Calculated properties

wurtzite GaN with Lu on 33.3% of the cation sites, (0001) film at +2% biaxial strain, one quasi-random Ga32Lu16N48 cell, uniform polarization reversal through the layered hexagonal structure; r2SCAN+rVV10 (remark: this method missed its lab check; real films switch at far lower fields); ideal coercive field from the steepest point of the switching energy profile, forward: 22.1 MV/cm; Ec,int from the path's maximum slope, backward direction: 22.1 MV/cm
InP(110) (clean surface), N atom (bonded to 2 C and Hf; one of 2 alike) of intact adsorbed Hf(NMe2)4, coverage 0.68 per nm²; PBEsol ΔSCF on r2SCAN+rVV10 geometries (remark: its lab check passed, but had no case like this); EB(N 1s) (adsorbate-free surface E_vac = 0, calibrated to one experimental line): 403.08 eV
clean m-HfO2(001), etch step SF6(g) → 2 F (each on 2 Hf) + SF4 (on 1 O), with the surface's O-Hf formed, and Hf-O parted (SF6 breaking its S-F bond), 1.06 nm² cell; r2SCAN+rVV10 (remark: not checked against measurements; the surface is metastable, as it has a lower form); activation energy from the adsorbed state: 1.09 eV; energy of the transition state relative to the isolated reactants: 0.64 eV; reverse activation energy: 4.30 eV; largest cumulative energy rise between any state and a later one on the reaction pathway: 1.09 eV
a CuInP2S6-type monolayer of CuBiP2Se6, relaxed from a polar start, dipole pointing up; LDA (remark: the same calculation in r2SCAN+rVV10 missed its lab check; another form is lower than the polar one); z_cation − z_mid: 1.255 Å
tantalum (Ta) [Im-3m], gallium atoms randomly occupying tantalum lattice sites, 3.0 per 100 lattice sites; PBEsol; theoretical density: 16.9 g/cm^3; volume change relative to the perfect crystal with the same number of lattice sites (uncertainty at least 0.5 percentage points): -0.4 %
amorphous HfOF2, reaction Hf* + 4 F* + pyridine(g) → Hf vacancy + HfF4(py)(g) (py = pyridine) at a top Hf atom (originally bonded to 6 F), 1.39 nm² cell; r2SCAN+rVV10 (remark: not checked against measurements; one site of one small amorphous model); net reaction energy per atom removed: 1.75 eV
clean monoclinic ZrO2(-111) surface, band of the skeletal bend at N bonded to two C and two Zr (mixed with the antisymmetric Zr-N stretch of N bonded to two C and two Zr; skeletal bend at Zr bonded to N and six O; the lower in wavenumber of 2 such; one mode per cell) at the reacting site after the step SiMe3(NMe2) → SiMe3* + NMe2*, 1.3 nm² cell; r2SCAN+rVV10 (remark: the product may have lower forms; less sure, as it couples to atoms that were held); share of the assigned vibration in the band: 35 %
the gas-phase oxidative addition RhCp(CO) + PH3 → RhH(PH2)Cp(CO); ωB97X-D3(BJ); q(Rh) (Hirshfeld, reactant 1): 0.22 e; length of the reacting P–H bond in the second reactant: 1.42 Å; second-reactant Mayer bond order for the P–H bond that undergoes reaction: 0.98; P Hirshfeld charge (reactant 2): 0.02 e
Si vacancy with added 3 H near the interface of pseudomorphic Si0.5Ge0.5 on Si(001), 3.4 Å into the Si from interface 1; r2SCAN (remark: one site in one model; this method missed its lab check); length of the Si-H bond, charge 0: 1.478 Å; harmonic Si-H stretching-mode wavenumber (q = 0): 2226 cm^-1; anharmonically corrected Si-H stretching frequency, q = 0: 2143 cm^-1; harmonic Si-D stretching-mode wavenumber in the 0 charge state: 1602 cm^-1; Si-D local vibrational mode (LVM) frequency with anharmonic correction, charge state 0: 1559 cm^-1
4H-SiC [P63mc], B on C's site next to a vacancy of Si, on the hexagonal site of C and the quasi-cubic site of Si, net spin 1 μB at charge -2 and 0 μB at charge -3; HISS + one-dimensional multiphonon theory with HSE06 coupling (remark: the same atoms are lower as another defect; such values missed their lab check badly, and real capture can be far faster); electron-capture cross section of the -2 charge state at 300 K, direct multiphonon process: 4.2e-20 cm²
wurtzite GaN [P63mc], Fe on Ga's site next to Li on Ga's site, charge -1, spin 3, about Cs symmetry, nucleus: Ga with 4 N at 1.94 to 1.95 Å, 3.21 Å from the atom with the most spin, mean of 2 alike; r2SCAN on HSE06 geometries (remark: a state with opposed spins is lower; not HSE06's ground state; the isotropic part lacks core polarization; in a test radical the isotropic part was over 25% off the all-electron value); gallium-69 contact hyperfine constant: 6.59 MHz; anisotropic part (A∥ − a_iso)/2 of the ⁶⁹Ga hyperfine interaction: 0.71 MHz
silicon (001) (clean, 2x1 reconstruction), band of the symmetric Si-H stretch of SiH2 bonded to C and Ge (one mode per cell) at the reacting site after the step SiH3CH3(g) → SiH2CH3* + H* (at neighbouring atoms of two dimers in one row (bare Si and bare Ge)), 2.4 nm² cell; r2SCAN+rVV10 (remark: not checked against measurements; the product may have lower forms); infrared band strength per cell for out-of-plane polarisation: 29 km/mol
amorphous In-Ga oxide (In:Ga = 3:1), O atom (bonded to 2 In and 1 Ga at 1.81 to 2.13 Å), defect-free, quenched sample 5; HSE06 on r2SCAN geometries (remark: such values missed their lab check; a learned potential made the glass); ¹⁷O quadrupole coupling constant (C_Q): 5.44 MHz
MgO(100) (clean surface), C atom (in a molecule with no bond to the surface; bonded to 3 H and N; one of 6 alike) of intact adsorbed HfCp(NMe2)3, coverage 0.71 per nm²; HSE06 ΔSCF on r2SCAN+rVV10 geometries (remark: its lab check passed, but had no case like this); EB(C 1s) (adsorbate-free surface E_vac = 0, calibrated to one experimental line): 290.48 eV
amorphous Ga-Zn-O with Ga:Zn = 1:2, O atom (bonded to 1 Ga and 3 Zn; 3.48 Å from the defect) at an O vacancy holding two H (charge +2; as one H on metal and a hydroxyl; the missing O was bonded to 1 Ga and 3 Zn; nearest metals Zn at 1.7 Å, Zn at 2.0 Å, Zn at 2.9 Å, Ga at 3.0 Å and Zn at 3.1 Å); r2SCAN (remark: not checked against measurements; a learned potential made the glass; includes a lasting rearrangement of the glass; without the cell's charged background, about 0.2 eV higher per unit of positive charge; with the core hole its sign may differ); O 1s binding energy shift without final-state effects, relative to the O average in the defect-free film: -0.05 eV; initial-state chemical shift of the O 1s XPS binding energy from the same atom's defect-free value: -0.03 eV
amorphous Ga-Zn oxide (Ga:Zn = 5:1), Zn atom (bonded to 5 O; 3.68 Å from the defect) at interstitial H (charge +1; as a hydroxyl; nearest metals Ga at 2.4 Å, Ga at 2.5 Å, Ga at 2.5 Å, Zn at 3.0 Å and Ga at 3.1 Å); LAK on r2SCAN geometries (remark: such values missed their lab check; a learned potential made the glass); C_Q (e²qQ/h) of ⁶⁷Zn: 16.4 MHz
amorphous InGaZnO4 with a low mass density of 5.24 g cm⁻³, O atom (neighbours Zn at 1.84 Å (which has 3 O), Ga at 1.85 Å (4 O), Zn at 1.89 Å (3 O); 2.8 Å from the defect) at an O vacancy (charge +2; the missing O was bonded to 1 In and 3 Zn; nearest metals In at 2.2 Å, Zn at 2.3 Å, Zn at 2.4 Å, Zn at 2.5 Å and Ga at 3.6 Å), 1 eV broadening, energy scale calibrated to ZnO's measured peak; LAK with a full core hole on r2SCAN geometries (remark: not checked against measurements; a learned potential made the glass; includes a lasting rearrangement of the glass); σ_peak (O K-edge absorption, 1st of 3 peaks): 1.00 Mb; maximum cross-section σ_max of O K-edge absorption peak 2 of 3: 0.66 Mb; oxygen K-edge X-ray absorption cross section at peak 3 of 3: 0.49 Mb
Al(CH3)2* + WCl6* → Al(CH3)2Cl* + WCl5* on W(110); harmonic transition-state theory on rev-vdW-DF2 (remark: this method missed its lab check on barriers; no saddle was found on the path; further bonds break past the saddle); log10 k_fwd (s⁻¹ per site, unit coverages) at 200 °C: 12.5; log10 k_fwd (s⁻¹ per site, unit coverages) at 300 °C: 12.6; log10 k_fwd (s⁻¹ per site, unit coverages) at 400 °C: 12.6; log10 kb (s⁻¹ per site, unit coverages) at 300 °C: -18.1
amorphous indium gallium zinc oxide with an atomic ratio of In:Ga:Zn = 1:2:1, O atom (bonded to 1 Ga and 2 Zn; to 1 In, 1 Ga and 1 Zn without the defect; 2.83 Å from the defect) at interstitial H (charge -1; as a hydroxyl; nearest metals Zn at 2.3 Å, Zn at 2.4 Å, Ga at 2.6 Å, Zn at 2.8 Å and Ga at 3.1 Å); r2SCAN (remark: such values missed their lab check; a learned potential made the glass; metals trap two of the electrons, and in HSE06 such forms are almost never as stable as charge +1); ¹⁷O quadrupole coupling constant (C_Q): 5.40 MHz; ηQ: 0.21
intermediate of the gas-phase ligand exchange Co(Me-amd)2 + Al(CH3)3 → Co(Me-amd)(CH3) + Al(Me-amd)(CH3)2, quartet, with both the old and the new bonds; Me-amd: N,N'-dimethylacetamidinate; PBE0-D3(BJ)//ωB97X-D3(BJ) (remark: not checked against measurements); H(298 K) − ΣH(free reactants, 298 K): -145.2 kJ mol⁻¹
amorphous In-Ga-Zn oxide (In:Ga:Zn = 1:3:2), Zn atom (bonded to 4 O; 3.98 Å from the defect) at an O vacancy with one H 2.1 Å away (charge -1; as H on metal; the missing O was bonded to 1 In, 1 Ga and 1 Zn; the metals nearest to the vacant site are Zn at 1.5 Å, Ga at 1.6 Å, In at 2.4 Å, Ga at 3.1 Å and Zn at 3.3 Å); HSE06 on r2SCAN geometries (remark: such values missed their lab check; a learned potential made the glass; the structure isn't a minimum in HSE06; metals trap two of the electrons, and in HSE06 such forms are almost never as stable as charge +1); C_Q (e²qQ/h) of ⁶⁷Zn: 13.2 MHz
gas-phase abstraction MoO2(acac)2 + OH → MoO2(CH3C(O)CHC(CH2)O)(acac) + H2O, acac: acetylacetonate; ωB97M-V//ωB97X-D3(BJ) (remark: this method missed its lab check on transition metals' reaction enthalpies); 298 K reaction enthalpy: -101.0 kJ mol⁻¹; molar Gibbs energy change on reaction at 100 °C and a pressure of 1 bar: -105.3 kJ mol⁻¹; molar Gibbs energy change on reaction at 200 °C and a pressure of 1 bar: -106.4 kJ mol⁻¹; molar Gibbs energy change on reaction at 300 °C and a pressure of 1 bar: -107.7 kJ mol⁻¹; molar Gibbs energy change on reaction at 400 °C and a pressure of 1 bar: -108.9 kJ mol⁻¹
YAG (YAG), cadmium substitutional on aluminum (Cd_Al), on the 16a site with 6 O neighbours at a mean 1.92 Å; r2SCAN with HSE06 band edges (remark: a further charge may be stable; this method missed its lab check); most positive stable charge: 0.00 e; minimum stable charge state: -1 e
zinc-blende CdTe [F-43m], Cl on Te's site next to interstitial H, charge 0, Cs symmetry, local vibrational mode: the 2nd highest of 4, a bend or wag of H across its bonds to Cd and Cd; r2SCAN; deuterium isotopic shift Δν in the harmonic approximation (D substituted for the defect H): -181.9 cm^-1; harmonic frequency ratio r = ω(H)/ω(D) for deuterium substitution of the defect's hydrogen: 1.398